DFT results

formula	space group	functional	formation energy [eV per atom]
Ag₅Ga	C2/m	OFR2	-0.01
zinc-blende beryllium polonide	F-43m	hybrid DFT (HSE06)	-0.18